{"compound": "Fe2CoZn", "space_group": "P4/mmm", "method": "r²SCAN", "plasma frequency [eV]": 5.02, "rms Fermi velocity [×10⁵ m/s]": 5.19, "resistivity times mean free path [×10⁻¹⁶ Ω m²]": 11.7, "lowest plasma frequency [eV]": 4.72, "highest plasma frequency [eV]": 5.16, "resistivity times mean free path along best axis [×10⁻¹⁶ Ω m²]": 10.3}
{"compound": "Mn4Pt15Sn", "space_group": "P4/mmm", "method": "r²SCAN", "resistivity times mean free path along worst axis [×10⁻¹⁶ Ω m²]": 18.9, "spin polarisation of current [%]": 22}
{"compound": "Ti6Nb3Au", "space_group": "P21/m", "method": "r²SCAN", "calculated band gap with spin-orbit coupling [eV]": 0.00}
{"compound": "Li2BaSbH", "space_group": "Cmcm", "system": "Mössbauer hyperfine parameters of 121Sb", "method": "r²SCAN", "isomer shift against InSb (Sb) [mm/s]": 1.78, "quadrupole coupling (Sb) [mm/s]": -3.22, "field gradient Vzz (Sb) [×10²¹ V/m²]": 7.34, "field gradient's asymmetry (Sb)": 0.04}
{"compound": "SiTe", "space_group": "P-3m1", "method": "r2SCAN+rVV10", "states at the Fermi level per eV per atom of its element (Si 3p)": 0.077, "states at the Fermi level per eV per atom of its element (Te 5s)": 0.005, "states at the Fermi level per eV per atom of its element (Te 5p)": 0.053}
{"compound": "Ba4AgZr3O12", "space_group": "Im-3m", "method": "r²SCAN", "absorption of a small sphere in water (400 to 700 nm) [μm²/μm³]": 10, "absorption of a small sphere in water (700 to 1350 nm) [μm²/μm³]": 17}
{"compound": "Sr3CoSb2O9", "space_group": "C2/m", "method": "r2SCAN+U shifted to the HSE06 gap", "refractive index at long wavelengths": 1.97, "electronic permittivity": 3.88, "refractive index at 589 nm": 2.02, "birefringence at long wavelengths": 0.021, "birefringence at 589 nm": 0.024, "onset of direct absorption at 1 per μm [eV]": 3.36}
{"compound": "Ba2CeTiO6", "space_group": "C2/m", "method": "r²SCAN", "volume [Å³ per atom]": 14.9}
{"compound": "BaPrSn2S6", "space_group": "Pmc2_1", "method": "r²SCAN", "nearest neighbours (Sn–S) [Å]": 2.45, "nearest neighbours (Pr–S) [Å]": 2.90, "nearest neighbours (Ba–S) [Å]": 3.15}
{"compound": "β-NiZn", "space_group": "Pm-3m", "method": "r²SCAN", "interband ε2 (0.5 eV)": 24, "interband ε2 (0.75 eV)": 20, "interband ε2 (1 eV)": 17, "interband ε2 (1.25 eV)": 19, "interband ε2 (1.5 eV)": 18, "interband ε2 (2 eV)": 14}
{"compound": "CuAl2(SeO3)4", "space_group": "P2_1/c", "method": "r2SCAN+rVV10", "formation energy [eV per atom]": -1.50}
{"compound": "CaCo2O4", "space_group": "I4_1/a", "method": "r2SCAN+U", "volume [Å³ per atom]": 11.1}